Calculated properties

gas-phase dissociative electron attachment e⁻ + CoCp(PF3) → CoCp⁻ + PF3 | ωB97M-V//ωB97X-D3(BJ) (remark: not checked against measurements; a structure keeps a stray imaginary mode) | thermochemical threshold at 0 K: 1.02 eV
BaF2(111), reaction Ba* + 2 F* + HCl(g) → Ba vacancy + BaFCl(g) + HF(g) at a top Ba atom (originally bonded to 7 F), 1.48 nm² cell | HSE06-D3(BJ)//r2SCAN+rVV10 (remark: r2SCAN+rVV10 missed its lab check on which materials etch) | overall reaction energy per atom removed: 5.52 eV
vacuum-separated ZrO2 (010) slab containing 6 cation planes and constructed from the non-centrosymmetric orthorhombic structure (space group Pca2_1), spontaneous polarization along c, 2×1 cell, bare surfaces, co-doped with 1 La (on Zr) and 1 H (interstitial) per 54 Å², dopants in the subsurface (second) cation plane | r2SCAN on r2SCAN+rVV10 geometries (remark: the same calculation in r2SCAN+rVV10 missed its lab check; the doped film is only metastable with the dopants in the middle) | relative energy of La at this site vs. the film center (negative if more stable here): -0.520 eV per La
In2O3 (Ia-3) with Pb on 1.56% of the In sites (4.8×10²⁰ cm⁻³), periodic array of neutral dopants, site beside 6 O, at the undoped r2SCAN lattice, site symmetry 2 | DFT-r2SCAN (remark: not checked against measurements; another form is close in energy, and other methods may prefer it) | mean radius R_1 of the first coordination shell of Pb: 2.216 Å | distance from Pb to its closest neighboring atom: 2.162 Å | maximum nearest-neighbour distance of Pb: 2.256 Å | shift of Pb away from its nominal lattice site: 0.01 Å | mean undoped-host bond length at the substitution site: 2.189 Å | mean lattice strain Δa/a on cell relaxation: 0.131 %